Computed values

r2SCAN+D3(BJ)-ATM predicts that In on the Si site (In_Si) in magnesium orthosilicate in P3̄m1, no. 164 (25% In doping) has a net spin magnetisation per cell of 1 μ_B and a max. atomic spin moment m_s of 0.270 μ_B. LDA gives Te on the Si site (Te_Si) (site 1 of 3) in 6H-silicon carbide (site fraction 1/24) (remark: doubtful) a net spin magnetisation per cell of 0.002 μ_B. TM predicts that vanadium on the Cu site in wurtzite-stannite CZGS (site fraction 1/8) has a net spin magnetisation per cell of 3.925 μ_B and a max. atomic spin moment m_s of 2.492 μ_B. HSE06 gives Na substituting for Sr in cubic perovskite SrFeO3 in Pm-3m (1 in 7) a net spin magnetisation per cell of 27 μ_B and a max. atomic spin moment m_s of 3.525 μ_B. AM05 gives Pb on the Sc site (Pb_Sc) in YScIn₂N₄ in P2/m, no. 10 (site fraction 1/4) (remark: doubtful) a net spin magnetisation per cell of 0.357 μ_B and a max. atomic spin moment m_s of 0.062 μ_B. r2SCAN+D3(BJ)-ATM gives a neutral Sb vacancy in In4P3Sb in Pmm2 (32-atom cell) a net spin magnetisation per cell of 0.994 μ_B. PBEsol+U predicts that Ge on the P site (Ge_P) in epsilon-vanadium oxyphosphate in Cc, no. 9 (site fraction 1/4) has a net spin magnetisation per cell of 1 μ_B and a max. atomic spin moment m_s of 0.271 μ_B. r2SCAN gives a neutral Fr vacancy in Fr4TiSe4 in I-42m (36-atom cell) a net spin magnetisation per cell of 0.982 μ_B and a max. atomic spin moment m_s of 0.119 μ_B. PBEsol predicts that Au on the Hg site (Au_Hg) in Cs₂HgSnTe₄ in I4̄2m, no. 121 (site fraction 1/4) (remark: doubtful: the moment doesn't fit the electron count, so bands are partly filled on this k-mesh) has a net spin magnetisation per cell of 0.516 μ_B and a max. atomic spin moment m_s of 0.090 μ_B. r2SCAN+D3(BJ) predicts that a neutral vacancy on the Zn sublattice (V_Zn) (site 2 of 4) in MgCdZn₄S₆ in P3m1, no. 156 (36-site supercell) (remark: doubtful: the moment doesn't fit the electron count, so bands are partly filled on this k-mesh) has a net spin magnetisation per cell of 1.75 μ_B and a max. atomic spin moment m_s of 0.336 μ_B. r2SCAN gives a neutral vacancy on the Sb sublattice (V_Sb) in ordered In₀.₂Al₀.₈P₀.₈Sb₀.₂ in R3m, no. 160 (40-site supercell) a net spin magnetisation per cell of 1 μ_B and a max. atomic spin moment m_s of 0.190 μ_B. r2SCAN+D4 gives Ga on the Cd site (Ga_Cd) in cesium tetraiodocadmate in P2₁/m, no. 11 (site fraction 1/4) a net spin magnetisation per cell of 1 μ_B and a max. atomic spin moment m_s of 0.294 μ_B. r2SCAN predicts that Sb on the S site (Sb_S) (site 1 of 3) in AgCu₂PS₄ in Pmn2₁, no. 31 (site fraction 1/16) has a net spin magnetisation per cell of 1 μ_B and a max. atomic spin moment m_s of 0.176 μ_B. HSE06 gives a neutral Mn-on-Te antisite in MnNiSTe in R3m (28-atom cell) (remark: doubtful) a net spin magnetisation per cell of 30 μ_B and a max. atomic spin moment m_s of 4.530 μ_B. PBEsol+SOC gives Rh on the Sn site (Rh_Sn) in strontium stannate in Imma, no. 74 (25% Rh doping) a net spin magnetisation per cell of 0.939 μ_B, a max. atomic spin moment m_s of 0.527 μ_B and a maximum on-site orbital magnetic moment (absolute value) of 0.127 μ_B. r2SCAN predicts that Sb substituting for S (site 1 of 2) in a sheet of TiS2I2 (1 in 12) has a net spin magnetisation per cell of 1 μ_B and a max. atomic spin moment m_s of 0.236 μ_B. r2SCAN+D3(BJ)-ATM predicts that Sn on the P site (Sn_P) in CrVO4-type aluminium phosphate (site fraction 1/8) has a net spin magnetisation per cell of 1 μ_B and a max. atomic spin moment m_s of 0.314 μ_B. PBEsol predicts that a neutral Mn self-interstitial (Mnᵢ) in manganese(II) tungstate in Cmcm, no. 63 (36-site supercell) (remark: not the ground state) has a net spin magnetisation per cell of 33 μ_B and a max. atomic spin moment m_s of 4.130 μ_B. r2SCAN gives Cu on the Mg site (Cu_Mg) in ordered Mg₀.₅Zn₀.₅S in P4̄m2, no. 115 (site fraction 1/8) a net spin magnetisation per cell of 1 μ_B and a max. atomic spin moment m_s of 0.394 μ_B. PBEsol+U predicts that a neutral O self-interstitial (Oᵢ) in K₃CrO₈ in I4̄2m, no. 121 (24-site supercell) has a net spin magnetisation per cell of 2 μ_B and a max. atomic spin moment m_s of 1.399 μ_B. HSE06 predicts that a neutral Cd-on-As antisite (Cd_As) (8-fold site) in CsMg₂Cd₂As₃ in Pmmm, no. 47 (32-site supercell) (remark: doubtful) has a net spin magnetisation per cell of 0.000 μ_B and a max. atomic spin moment m_s of 0.000 μ_B. PBE0 predicts that a neutral S self-interstitial (Sᵢ) in ordered Sn₀.₈Ge₀.₂S₀.₂Se₁.₈ in P1, no. 1 (30-site supercell) (remark: doubtful: the moment doesn't fit the electron count, so bands are partly filled on this k-mesh) has a net spin magnetisation per cell of 1 μ_B and a max. atomic spin moment m_s of 0.145 μ_B. TM predicts that Ti on the Sc site (Ti_Sc) in MgScCrS₄ in Imma, no. 74 (site fraction 1/4) has a net spin magnetisation per cell of 13 μ_B and a max. atomic spin moment m_s of 2.935 μ_B. r2SCAN gives In substituting for Sn in TlHSnF6 in P1 (1 in 4) a net spin magnetisation per cell of 1 μ_B and a max. atomic spin moment m_s of 0.453 μ_B.